DFT results

According to ωB97M-V/SMD//B3LYP-D4, the third transition state in the aqueous oxidation of the Si-Ge bond of Si(OH)-Ge at a corner of a ten-atom cage cut from silicon and capped with H, as on a (111) face, with Si elsewhere (a cluster model of SiGe) by H2O2 (3 further explicit waters, etchant at 1 mol/L, multistep oxidation; at this point: Ge-O forms, Si-Ge breaks, O-O breaks and 3 H transfers) has a Wiberg index of the scissile Si–Ge bond to the leaving group of 0.62, an intrinsic atomic orbital (IAO) charge on the Si center of 0.78 e and a q_IAO(leaving Ge) of -0.01 e. According to HSE06, the Ni_La defect in hexagonal La2O3 (net spin 1 μB at charge -2 and 0 μB at charge -3) (remark: it has rearranged away from the named sites) has a triple acceptor level (-2/-3) above Ev of 4.48 eV and a triple acceptor level (-2/-3) below Ec of 0.76 eV. At the r2SCAN+rVV10 level, Nd-doped polar orthorhombic ZrO2 (Pca2₁) with Nd on 6.25% of cation sites and charge-compensating vacancies on 1.56% of O sites (clamped to the polar phase's (001) plane at -2% biaxial strain, in its own lowest orientation, one quasi-random Zr30Nd2O63 cell) shows an ECN(Nd) of 6.4, an average length of bonds to Nd of 2.350 Å, an ECN(Zr) of 6.6, an average length of bonds to Zr of 2.142 Å, an ECN(O) of 3.3 and an average length of bonds to O of 2.146 Å. According to PBE0-D3(BJ) on r2SCAN+rVV10 geometries, the reaction Si-C + H2 → Si-H + H-C of one molecule with one Si-C bond in amorphous Si46N32C26H28 (SiCN:H, [H] = 21 at.%) (mean over 3 typical bonds) (remark: barely checked against measurements; the glass is a bond-switching model; this glass's gap and easiest reactions may be those of defects; probably about 0.2 eV too low, to judge by coupled cluster on molecules) has a TS energy (relative to the isolated molecule and bare glass) of 2.63 eV and an activation energy relative to the molecule's lowest-energy state next to the bond of 2.64 eV. At the LAK on r2SCAN geometries level, an In atom (bonded to 5 O at 2.06 to 2.33 Å) in amorphous In-Ga-Zn oxide (In:Ga:Zn = 4:1:1) (defect-free, quenched sample 7) (remark: such values missed their lab check, which had only other elements; a learned potential made the glass) shows a ¹¹⁵In nuclear quadrupole coupling constant (C_Q) of -199 MHz. According to r2SCAN on HSE06 geometries, the Cd_Si defect in β-Si3N4 (P6_3/m) (charge -1, spin 1/2, about Cs symmetry, nucleus: N with 3 Si at 1.72 to 1.74 Å, 2.73 Å from the atom with the most spin, mean of 2 alike) (remark: in a test radical the isotropic part was over 25% off the all-electron value) has a ¹⁴N isotropic hyperfine coupling constant of 1.81 MHz and a ¹⁴N anisotropic hyperfine constant b (A∥ = a + 2b) of 1.66 MHz. At the r2SCAN+rVV10 level, Hf0.5Zr0.5O2 (polar orthorhombic, No. 29) doped with Sr and W on 6.25% and 6.25% of the cation sites respectively (stress-free, one quasi-random Hf14Zr14Sr2W2O64 cell, uniform polarization reversal through the tetragonal structure) shows a transition-state volume per cation of 34.31 Å³ and a calculated E_gap (at the transition state) of 3.1 eV. At the RPBE on r2SCAN geometries level, the Cu_i defect in Ta4N3 (I4/mmm) (vacancy-ordered rock-salt structure) (remark: not checked against measurements) shows a Cu defect formation energy (reference: elemental bulk Cu) of 3.36 eV. According to optB88-vdW//rev-vdW-DF2, AlCl3 adsorbed on Al-terminated γ-TiAl(110) precovered with 4.4 N(CH3)2 per nm² (1.37 nm² cell) (remark: the same calculation in rev-vdW-DF2 missed its lab check on clean surfaces; the surface itself rearranges; the layer rearranges into a higher form than its reference, and a lower one may exist) has an adsorption energy E_ads (negative = bound) of -1.16 eV. According to HSE06 + one-dimensional multiphonon theory, the Au_Ga defect in monoclinic Ga2O3 (on the Ga site with 6 O neighbours at a mean 2.00 Å, net spin 0 μB at charge 0 and 1 μB at charge -1) (remark: such values missed their lab check badly, and real capture can be far faster) has an electron trapping cross-section at 300 K, direct multiphonon mechanism, trap charge 0 before capture of 4e-16 cm², an electron trapping cross-section at 150 K, direct multiphonon mechanism, trap charge 0 before capture of 5.1e-16 cm², an electron trapping cross-section at 450 K, direct multiphonon mechanism, trap charge 0 before capture of 3.5e-16 cm², a Cn (300 K, direct multiphonon capture, defect charge q = 0 before capture) of 9.1e-09 cm³/s and an activation energy of the electron capture cross-section near 300 K, charge state 0 of -0.01 eV. According to r2SCAN+rVV10, an Au adatom on bare InAs(110) (remark: this method missed its lab check on metal adatoms; the adatom is metastable, as it's lower once it enters or rearranges the surface; the program warned about an electronic state) has an adsorption energy relative to the free atom (negative = bound) of -2.488 eV. At the HSE06 on r2SCAN geometries level, an O atom (bonded to 1 In and 2 Ga; 2.99 Å from the defect) at an O vacancy (charge 0; the missing O was bonded to 1 In and 2 Ga; nearest metals Ga at 1.3 Å, Ga at 1.8 Å, In at 2.4 Å, Ga at 3.3 Å and Ga at 3.6 Å) in amorphous In-Ga oxide (In:Ga = 1:5) (remark: such values missed their lab check; a learned potential made the glass) shows a ¹⁷O QCC (C_Q) of 3.70 MHz.